First-principles data

PBEsol on r2SCAN+rVV10 geometries gives a polar o-phase (Pca21) HfO$_{2}$ (101) film with 8 layers of metal ions and vacuum on both sides (bulk P along [001], 1 surface oxygen per face per 36 Å² cell replaced, each by 2 fluorine atoms) (remark: not checked against measurements) a bulk energy difference ΔE, parent phase minus monoclinic (P21/c) phase of 60.0 meV per cation.